DFT results

Ir$_{2}$Sc$_{3}$Mg, (110)-oriented slab, thickness t ≈ 9 Å (ordered-cell indices), Ni substitution at the outermost Ir sites | DFT-r2SCAN | WF: 3.55 eV
Sc2PdCu2 in I4/mmm, (100) surface, 9.9 Å film | DFT-r2SCAN | WF: 3.71 eV